Within harmonic transition-state theory on optB88-vdW//rev-vdW-DF2, the reaction Rh(acac)(CO)2* → Rh(acac)(CO)* + CO* on Rh(111) precovered with 5.7 NH per nm² (1.57 nm² cell, acac: acetylacetonate) (remark: the same calculation in rev-vdW-DF2 missed its lab check on clean surfaces' barriers; may be too fast, as any rise to the separated fragments isn't counted) is found to have a log10(k_f/s⁻¹) at 200 °C of 9.6, a log10(k_f/s⁻¹) at 300 °C of 10.2, a log10(k_f/s⁻¹) at 400 °C of 10.7 and a log10 of the probability of reaction per impinging gas molecule at 300 °C, provided the layer does not block it of 0.0. Within r2SCAN+rVV10//rev-vdW-DF2, the reaction MoHCp(CO)3(g) + 10 N2O(g) → Mo(s) + 5 CO2(g) + 3 CO(g) + 3 H2(g) + 10 N2(g) (remark: this method missed its lab check, putting depositions too far uphill) is found to have a reaction energy from total electronic energies of -21.04 eV, a reaction Gibbs energy at 200 °C with all gaseous species at partial pressures of 1 bar of -28.79 eV, a reaction Gibbs energy at 300 °C with all gaseous species at partial pressures of 1 bar of -30.19 eV and a reaction Gibbs energy at 400 °C with all gaseous species at partial pressures of 1 bar of -31.60 eV.